Relaxed structures from a DFT study of these cases:
- atomic P on the Ru(10-11) surface; 1.5 P atoms/nm²
- subsurface interstitial P under the Ru(10-11) surface; 1.5 P atoms/nm²
- inward diffusion of P at the Ru(10-11) surface; 1.5 P atoms/nm²
- outward diffusion of P at the Ru(10-11) surface; 1.5 P atoms/nm²
- the transition state for diffusion of P into the Ru(10-11) surface; 1.5 P atoms/nm²

They can include metastable forms, forms that only their symmetry keeps from distorting, and reference structures, such as a clean host or a free molecule. Many lattices were held, and may come from another functional. Learned potentials proposed many of the starting structures, and made any amorphous part.

A slab (1 P and 60 Ru atoms), relaxed in rev-vdW-DF2 with the first 20 atoms held:
61
Lattice="8.3445 0 0 -2.6488 7.9129 0 0 0 24.1" pbc="T T F"
Ru 7.756 1.501 5.5
Ru 5.557 3.083 5.5
Ru 3.358 4.666 5.5
Ru 1.16 6.248 5.5
Ru -1.039 7.831 5.5
Ru 4.023 0.952 5.843
Ru 1.825 2.535 5.843
Ru -0.374 4.117 5.843
Ru 5.772 5.7 5.843
Ru 3.573 7.283 5.843
Ru 5.997 1.376 7.556
Ru 3.798 2.958 7.556
Ru 1.6 4.541 7.556
Ru -0.599 6.123 7.556
Ru 5.547 7.706 7.556
Ru 2.264 0.827 7.899
Ru 0.066 2.41 7.899
Ru 6.212 3.992 7.899
Ru 4.013 5.575 7.899
Ru 1.814 7.158 7.899
Ru 4.238 1.253 9.622
Ru 2.041 2.834 9.622
Ru -0.159 4.415 9.617
Ru 5.986 5.998 9.613
Ru 3.787 7.581 9.617
Ru 0.508 0.705 9.96
Ru 6.651 2.285 9.961
Ru 4.45 3.865 9.958
Ru 2.254 5.45 9.961
Ru 0.056 7.036 9.96
Ru 2.479 1.126 11.672
Ru 0.277 2.709 11.667
Ru 6.421 4.291 11.664
Ru 4.229 5.87 11.664
Ru 2.03 7.453 11.666
Ru 7.095 0.576 12.01
Ru 4.894 2.166 12.027
Ru 2.698 3.745 12.027
Ru 0.491 5.329 12.009
Ru -1.705 6.907 12.008
Ru 0.708 0.988 13.745
Ru 6.873 2.575 13.739
Ru 2.458 5.753 13.738
Ru 0.261 7.316 13.745
Ru 4.667 4.166 13.777
Ru 5.306 0.449 14.083
Ru 3.121 2.018 14.091
Ru 0.94 3.593 14.084
Ru -1.269 5.182 14.068
Ru 4.866 6.773 14.069
Ru 7.308 0.873 15.737
Ru 0.706 5.626 15.737
Ru -1.482 7.216 15.728
Ru 5.143 2.499 15.796
Ru 2.935 4.09 15.796
Ru -0.831 3.481 16.028
Ru 5.351 5.116 16.044
Ru 3.113 6.648 16.028
Ru 3.608 0.263 16.076
Ru 1.302 1.922 16.076
P 3.299 2.266 17.275

A slab (1 P and 60 Ru atoms), relaxed in rev-vdW-DF2 with the first 20 atoms held:
61
Lattice="8.3445 0 0 -2.6488 7.9129 0 0 0 24.1" pbc="T T F"
Ru 7.756 1.501 5.5
Ru 5.557 3.083 5.5
Ru 3.358 4.666 5.5
Ru 1.16 6.248 5.5
Ru -1.039 7.831 5.5
Ru 4.023 0.952 5.843
Ru 1.825 2.535 5.843
Ru -0.374 4.117 5.843
Ru 5.772 5.7 5.843
Ru 3.573 7.283 5.843
Ru 5.997 1.376 7.556
Ru 3.798 2.958 7.556
Ru 1.6 4.541 7.556
Ru -0.599 6.123 7.556
Ru 5.547 7.706 7.556
Ru 2.264 0.827 7.899
Ru 0.066 2.41 7.899
Ru 6.212 3.992 7.899
Ru 4.013 5.575 7.899
Ru 1.814 7.158 7.899
Ru 4.24 1.247 9.611
Ru 2.036 2.835 9.615
Ru -0.16 4.417 9.623
Ru 5.986 5.996 9.622
Ru 3.79 7.58 9.618
Ru 0.507 0.699 9.957
Ru 6.647 2.284 9.962
Ru 4.451 3.868 9.963
Ru 2.255 5.45 9.961
Ru 0.054 7.032 9.956
Ru 2.48 1.124 11.669
Ru 0.28 2.702 11.656
Ru 6.416 4.282 11.668
Ru 4.223 5.872 11.674
Ru 2.028 7.457 11.675
Ru 7.093 0.575 12.021
Ru 4.884 2.15 12.003
Ru 2.695 3.745 12.008
Ru 0.482 5.333 12.036
Ru -1.698 6.909 12.029
Ru 0.723 1.009 13.731
Ru 4.672 4.153 13.75
Ru 2.469 5.747 13.746
Ru 6.857 2.569 13.754
Ru 0.272 7.347 13.753
Ru 0.924 3.597 14.045
Ru -1.228 5.179 14.046
Ru 5.335 0.45 14.102
Ru 3.145 2.033 14.08
Ru 4.889 6.783 14.089
Ru 7.332 0.896 15.753
Ru 5.149 2.489 15.762
Ru 2.827 4.032 15.751
Ru 0.72 5.639 15.77
Ru -1.45 7.239 15.809
Ru 3.567 0.347 16.027
Ru 1.349 1.884 16.03
P 4.884 5.124 15.978
Ru -0.721 3.447 16.054
Ru 3.062 6.68 16.059
Ru -1.66 5.32 17.254

A slab (1 P and 60 Ru atoms), relaxed in rev-vdW-DF2 with the first 20 atoms held:
61
Lattice="8.3445 0 0 -2.6488 7.9129 0 0 0 24.1" pbc="T T F"
Ru 7.756 1.501 5.5
Ru 5.557 3.083 5.5
Ru 3.358 4.666 5.5
Ru 1.16 6.248 5.5
Ru -1.039 7.831 5.5
Ru 4.023 0.952 5.843
Ru 1.825 2.535 5.843
Ru -0.374 4.117 5.843
Ru 5.772 5.7 5.843
Ru 3.573 7.283 5.843
Ru 5.997 1.376 7.556
Ru 3.798 2.958 7.556
Ru 1.6 4.541 7.556
Ru -0.599 6.123 7.556
Ru 5.547 7.706 7.556
Ru 2.264 0.827 7.899
Ru 0.066 2.41 7.899
Ru 6.212 3.992 7.899
Ru 4.013 5.575 7.899
Ru 1.814 7.158 7.899
Ru 4.236 1.247 9.62
Ru 2.036 2.832 9.621
Ru -0.157 4.417 9.62
Ru 5.987 6.002 9.62
Ru 3.788 7.578 9.62
Ru 0.505 0.704 9.957
Ru 6.649 2.287 9.965
Ru 4.455 3.866 9.965
Ru 2.256 5.45 9.958
Ru 0.054 7.03 9.954
Ru 2.474 1.115 11.652
Ru 0.278 2.706 11.669
Ru 6.431 4.297 11.685
Ru 4.227 5.87 11.669
Ru 2.021 7.446 11.653
Ru 7.085 0.582 12.012
Ru 4.892 2.16 12.007
Ru 2.7 3.737 12.012
Ru 0.5 5.331 12.024
Ru -1.699 6.915 12.024
Ru 0.68 0.993 13.766
Ru 6.886 2.6 13.759
Ru 4.678 4.19 13.76
Ru 2.474 5.707 13.766
Ru 0.268 7.327 13.774
Ru 5.346 0.389 14.055
Ru 3.07 2.027 14.056
Ru 0.952 3.613 14.081
Ru -1.257 5.209 14.078
Ru 4.873 6.798 14.08
P 5.013 2.327 15.271
Ru 7.322 0.876 15.821
Ru 2.903 4.056 15.823
Ru 0.752 5.638 15.76
Ru -1.487 7.251 15.759
Ru 1.345 1.922 16.049
Ru 3.146 6.633 16.049
Ru 3.562 0.309 16.08
Ru -0.798 3.541 16.097
Ru 5.36 5.116 16.098
Ru 5.443 2.922 17.267

A slab (1 P and 60 Ru atoms), relaxed in rev-vdW-DF2 with the first 20 atoms held:
61
Lattice="8.3445 0 0 -2.6488 7.9129 0 0 0 24.1" pbc="T T F"
Ru 7.756 1.501 5.5
Ru 5.557 3.083 5.5
Ru 3.358 4.666 5.5
Ru 1.16 6.248 5.5
Ru -1.039 7.831 5.5
Ru 4.023 0.952 5.843
Ru 1.825 2.535 5.843
Ru -0.374 4.117 5.843
Ru 5.772 5.7 5.843
Ru 3.573 7.283 5.843
Ru 5.997 1.376 7.556
Ru 3.798 2.958 7.556
Ru 1.6 4.541 7.556
Ru -0.599 6.123 7.556
Ru 5.547 7.706 7.556
Ru 2.264 0.827 7.899
Ru 0.066 2.41 7.899
Ru 6.212 3.992 7.899
Ru 4.013 5.575 7.899
Ru 1.814 7.158 7.899
Ru 4.239 1.255 9.623
Ru 2.036 2.831 9.625
Ru -0.16 4.413 9.614
Ru 5.984 5.999 9.616
Ru 3.791 7.583 9.624
Ru 0.509 0.702 9.96
Ru 6.642 2.285 9.958
Ru 4.444 3.863 9.962
Ru 2.261 5.457 9.965
Ru 0.053 7.04 9.953
Ru 6.422 4.293 11.649
Ru 2.481 1.119 11.684
Ru 0.273 2.7 11.67
Ru 4.231 5.87 11.673
Ru 2.04 7.468 11.66
Ru 7.111 0.584 12.04
Ru 4.892 2.167 12.021
Ru 2.712 3.728 12.034
Ru 0.485 5.373 11.978
Ru -1.707 6.909 12.007
P 0.865 3.783 13.75
Ru 0.705 0.998 13.81
Ru 6.858 2.554 13.78
Ru 4.689 4.162 13.771
Ru 2.485 5.76 13.775
Ru 0.255 7.309 13.753
Ru -1.241 5.16 14.03
Ru 5.333 0.453 14.075
Ru 3.141 1.992 14.09
Ru 4.888 6.782 14.062
Ru 0.731 5.506 15.716
Ru -1.534 7.165 15.74
Ru 7.353 0.896 15.775
Ru 5.045 2.371 15.771
Ru 3.079 4.211 15.774
Ru 1.177 2.69 15.863
Ru 3.101 6.716 16.05
Ru 3.586 0.223 16.102
Ru -1.064 3.539 16.125
Ru 5.38 5.119 16.079
Ru 1.658 0.925 17.337

A slab (1 P and 60 Ru atoms), relaxed in rev-vdW-DF2 with the first 20 atoms held:
61
Lattice="8.3445 0 0 -2.6488 7.9129 0 0 0 24.1" pbc="T T F"
Ru 7.756 1.501 5.5
Ru 5.557 3.083 5.5
Ru 3.358 4.666 5.5
Ru 1.16 6.248 5.5
Ru -1.039 7.831 5.5
Ru 4.023 0.952 5.843
Ru 1.825 2.535 5.843
Ru -0.374 4.117 5.843
Ru 5.772 5.7 5.843
Ru 3.573 7.283 5.843
Ru 5.997 1.376 7.556
Ru 3.798 2.958 7.556
Ru 1.6 4.541 7.556
Ru -0.599 6.123 7.556
Ru 5.547 7.706 7.556
Ru 2.264 0.827 7.899
Ru 0.066 2.41 7.899
Ru 6.212 3.992 7.899
Ru 4.013 5.575 7.899
Ru 1.814 7.158 7.899
Ru 4.226 1.235 9.505
Ru 2.043 2.832 9.641
Ru -0.149 4.422 9.647
Ru 5.99 6.01 9.646
Ru 3.785 7.584 9.641
Ru 0.491 0.707 9.97
Ru 6.665 2.294 9.96
Ru 4.456 3.884 9.96
Ru 2.263 5.438 9.97
Ru 0.06 7.04 9.966
Ru 6.438 4.307 11.635
Ru 2.471 1.129 11.673
Ru 0.292 2.735 11.724
Ru 4.249 5.893 11.724
Ru 2.033 7.449 11.672
Ru 4.815 2.053 11.842
Ru 0.479 5.33 12.048
Ru -1.694 6.895 12.048
Ru 7.127 0.616 12.07
Ru 2.718 3.79 12.069
P 5.593 3.13 13.545
Ru 0.901 0.994 13.639
Ru 2.405 5.919 13.638
Ru 0.307 7.381 13.792
Ru 5.383 0.556 14.175
Ru 3.215 2.115 14.175
Ru 1.185 3.723 14.167
Ru -1.305 5.144 14.177
Ru 4.901 7.05 14.167
Ru 7.409 2.41 14.395
Ru 4.331 4.622 14.391
Ru 0.736 5.757 15.823
Ru -1.371 7.279 15.821
Ru 5.193 2.579 15.927
Ru 3.13 6.51 16.05
Ru 3.626 0.401 16.095
Ru 1.229 1.875 16.051
Ru 7.093 0.717 16.236
Ru 2.826 3.789 16.236
Ru -0.652 3.835 16.432
Ru 5.583 5.355 16.427

A slab (1 P and 60 Ru atoms), relaxed in rev-vdW-DF2 with the first 20 atoms held:
61
Lattice="8.3445 0 0 -2.6488 7.9129 0 0 0 24.1" pbc="T T F"
Ru 7.756 1.501 5.5
Ru 5.557 3.083 5.5
Ru 3.358 4.666 5.5
Ru 1.16 6.248 5.5
Ru -1.039 7.831 5.5
Ru 4.023 0.952 5.843
Ru 1.825 2.535 5.843
Ru -0.374 4.117 5.843
Ru 5.772 5.7 5.843
Ru 3.573 7.283 5.843
Ru 5.997 1.376 7.556
Ru 3.798 2.958 7.556
Ru 1.6 4.541 7.556
Ru -0.599 6.123 7.556
Ru 5.547 7.706 7.556
Ru 2.264 0.827 7.899
Ru 0.066 2.41 7.899
Ru 6.212 3.992 7.899
Ru 4.013 5.575 7.899
Ru 1.814 7.158 7.899
Ru 4.237 1.252 9.614
Ru 2.041 2.844 9.597
Ru -0.153 4.418 9.602
Ru 5.989 5.999 9.62
Ru 3.796 7.59 9.627
Ru 0.501 0.708 9.972
Ru 6.655 2.28 9.968
Ru 4.456 3.872 9.956
Ru 2.263 5.461 9.957
Ru 0.062 7.034 9.955
P 0.311 2.722 11.587
Ru 2.498 1.103 11.683
Ru 6.4 4.288 11.681
Ru 4.24 5.861 11.655
Ru 2.009 7.46 11.668
Ru 7.093 0.591 12.003
Ru 4.888 2.153 12.013
Ru 2.686 3.739 12.012
Ru 0.485 5.32 12.022
Ru -1.7 6.905 12.024
Ru 0.714 1.006 13.725
Ru 2.464 5.733 13.709
Ru 6.832 2.582 13.773
Ru 4.66 4.154 13.763
Ru 0.27 7.325 13.764
Ru 0.92 3.608 14.037
Ru 5.315 0.431 14.083
Ru 3.117 2.015 14.085
Ru -1.276 5.188 14.083
Ru 4.866 6.772 14.062
Ru 7.311 0.871 15.729
Ru 5.127 2.482 15.718
Ru 2.9 4.063 15.73
Ru 0.738 5.607 15.8
Ru -1.512 7.252 15.775
Ru 1.338 1.9 16.023
Ru 3.104 6.621 16.017
Ru 3.572 0.325 16.052
Ru -0.752 3.461 16.098
Ru 5.264 5.133 16.096
Ru -1.071 5.497 17.493

A slab (1 P and 60 Ru atoms), relaxed in rev-vdW-DF2 with the first 20 atoms held:
61
Lattice="8.3445 0 0 -2.6488 7.9129 0 0 0 24.1" pbc="T T F"
Ru 7.756 1.501 5.5
Ru 5.557 3.083 5.5
Ru 3.358 4.666 5.5
Ru 1.16 6.248 5.5
Ru -1.039 7.831 5.5
Ru 4.023 0.952 5.843
Ru 1.825 2.535 5.843
Ru -0.374 4.117 5.843
Ru 5.772 5.7 5.843
Ru 3.573 7.283 5.843
Ru 5.997 1.376 7.556
Ru 3.798 2.958 7.556
Ru 1.6 4.541 7.556
Ru -0.599 6.123 7.556
Ru 5.547 7.706 7.556
Ru 2.264 0.827 7.899
Ru 0.066 2.41 7.899
Ru 6.212 3.992 7.899
Ru 4.013 5.575 7.899
Ru 1.814 7.158 7.899
Ru 4.238 1.249 9.617
Ru 2.037 2.832 9.613
Ru -0.16 4.415 9.622
Ru 5.987 5.999 9.622
Ru 3.788 7.584 9.622
Ru 0.504 0.701 9.954
Ru 6.652 2.286 9.96
Ru 4.457 3.872 9.967
Ru 2.252 5.452 9.964
Ru 0.053 7.03 9.957
Ru 2.478 1.122 11.663
Ru 0.283 2.709 11.66
Ru 6.427 4.285 11.667
Ru 4.226 5.87 11.665
Ru 2.031 7.462 11.667
Ru 7.099 0.567 12.036
Ru 4.891 2.161 12.015
Ru 2.695 3.742 12.006
Ru 0.497 5.334 12.021
Ru -1.702 6.908 12.038
Ru 4.643 4.154 13.736
Ru 2.467 5.737 13.743
Ru 0.722 1.016 13.76
Ru 6.856 2.565 13.765
Ru 0.282 7.333 13.768
Ru 5.329 0.468 14.081
Ru 3.138 2.031 14.063
Ru 0.906 3.627 14.064
Ru -1.284 5.181 14.079
Ru 4.867 6.792 14.055
Ru 7.305 0.841 15.749
Ru 2.95 4.008 15.715
Ru 5.113 2.55 15.764
Ru 0.737 5.676 15.765
Ru -1.384 7.332 15.775
Ru 3.651 0.339 16.032
Ru 1.394 1.954 16.043
Ru -0.742 3.398 16.044
Ru 3.127 6.616 16.086
P 6.321 5.244 16.434
Ru 4.371 4.966 17.395

A slab (1 P and 60 Ru atoms), relaxed in rev-vdW-DF2 with the first 20 atoms held:
61
Lattice="8.3445 0 0 -2.6488 7.9129 0 0 0 24.1" pbc="T T F"
Ru 7.756 1.501 5.5
Ru 5.557 3.083 5.5
Ru 3.358 4.666 5.5
Ru 1.16 6.248 5.5
Ru -1.039 7.831 5.5
Ru 4.023 0.952 5.843
Ru 1.825 2.535 5.843
Ru -0.374 4.117 5.843
Ru 5.772 5.7 5.843
Ru 3.573 7.283 5.843
Ru 5.997 1.376 7.556
Ru 3.798 2.958 7.556
Ru 1.6 4.541 7.556
Ru -0.599 6.123 7.556
Ru 5.547 7.706 7.556
Ru 2.264 0.827 7.899
Ru 0.066 2.41 7.899
Ru 6.212 3.992 7.899
Ru 4.013 5.575 7.899
Ru 1.814 7.158 7.899
Ru 4.243 1.256 9.643
Ru 2.044 2.839 9.644
Ru -0.155 4.404 9.634
Ru 5.985 5.996 9.601
Ru 3.774 7.58 9.633
Ru 6.661 2.223 9.935
Ru 2.192 5.438 9.935
Ru 0.514 0.708 9.967
Ru 4.442 3.851 9.961
Ru 0.058 7.041 9.967
Ru 6.535 4.145 11.569
Ru 4.055 5.929 11.567
Ru 2.52 1.18 11.714
Ru 0.295 2.706 11.72
Ru 2.024 7.468 11.721
Ru -1.594 7.059 11.937
Ru 7.077 0.606 12.075
Ru 4.895 2.145 12.079
Ru 2.68 3.74 12.078
Ru 0.529 5.321 12.076
P 5.641 5.522 12.975
Ru 0.711 1.015 13.862
Ru 6.861 2.559 13.886
Ru 2.449 5.736 13.886
Ru 0.289 7.326 13.863
Ru 4.539 3.985 14.033
Ru 5.316 0.43 14.182
Ru 3.081 1.961 14.151
Ru 0.921 3.594 14.181
Ru -1.103 5.147 14.391
Ru 4.782 6.917 14.397
Ru 5.127 2.449 15.914
Ru 2.895 4.057 15.913
Ru 0.782 5.677 15.949
Ru -1.457 7.247 15.93
Ru 7.335 0.961 15.95
Ru 1.376 1.898 16.15
Ru 3.564 0.325 16.15
Ru -0.804 3.477 16.204
Ru 5.318 5.065 16.245
Ru 3.101 6.671 16.207

A slab (1 P and 60 Ru atoms), relaxed in rev-vdW-DF2 with the first 20 atoms held:
61
Lattice="8.3445 0 0 -2.6488 7.9129 0 0 0 24.1" pbc="T T F"
Ru 7.756 1.501 5.5
Ru 5.557 3.083 5.5
Ru 3.358 4.666 5.5
Ru 1.16 6.248 5.5
Ru -1.039 7.831 5.5
Ru 4.023 0.952 5.843
Ru 1.825 2.535 5.843
Ru -0.374 4.117 5.843
Ru 5.772 5.7 5.843
Ru 3.573 7.283 5.843
Ru 5.997 1.376 7.556
Ru 3.798 2.958 7.556
Ru 1.6 4.541 7.556
Ru -0.599 6.123 7.556
Ru 5.547 7.706 7.556
Ru 2.264 0.827 7.899
Ru 0.066 2.41 7.899
Ru 6.212 3.992 7.899
Ru 4.013 5.575 7.899
Ru 1.814 7.158 7.899
Ru 4.242 1.253 9.623
Ru 2.041 2.833 9.621
Ru -0.165 4.415 9.62
Ru 5.984 5.997 9.619
Ru 3.789 7.582 9.619
Ru 6.65 2.276 9.948
Ru 4.444 3.866 9.948
Ru 0.506 0.703 9.961
Ru 2.24 5.452 9.977
Ru 0.067 7.041 9.969
Ru 0.271 2.714 11.647
Ru 6.427 4.276 11.643
Ru 2.485 1.123 11.673
Ru 4.219 5.872 11.666
Ru 2.032 7.462 11.687
Ru 7.088 0.587 12.007
Ru 4.914 2.165 12.037
Ru 2.684 3.751 12.009
Ru 0.527 5.333 12.041
Ru -1.697 6.926 12.003
Ru 0.716 1.007 13.748
Ru 6.887 2.601 13.778
Ru 4.653 4.147 13.757
P -1.49 5.24 13.803
Ru 2.46 5.749 13.833
Ru 0.297 7.358 13.809
Ru 0.996 3.55 14.013
Ru 4.901 6.777 14.013
Ru 5.333 0.439 14.076
Ru 3.115 2.045 14.062
Ru 0.133 5.314 15.581
Ru 7.309 0.828 15.726
Ru -1.475 7.341 15.741
Ru 5.11 2.49 15.757
Ru 2.952 4.033 15.771
Ru 5.487 5.097 15.967
Ru 3.578 0.466 16.137
Ru 1.376 1.918 16.053
Ru 3.383 6.608 16.138
Ru -0.855 3.249 16.255
Ru 1.384 6.369 17.305
